Computed values

compound  symmetry  case  method  result
AuCuPS<sub>4</sub>  I-4, tetragonal  -  PET-OMat-S (machine-learned potential)  ΔH<sub>f</sub> -0.14 eV/atom
MnNi<sub>2</sub>  C2/m, monoclinic  -  r2SCAN meta-GGA  atomic volume 11.4 Å³ per atom
S2As2O9  P21/c  at 0.5 GPa  r2SCAN+D3(BJ)  harmonic average of the effective mass of holes over crystal directions 2.369 m₀
TiPt<sub>2</sub>Se<sub>6</sub>  C2/m, monoclinic  on the lattice of SnPt2Se6  rev-vdW-DF2  mean density of states in a window of roughly ±0.2 eV centred on E<sub>F</sub> 0.340 states/eV per atom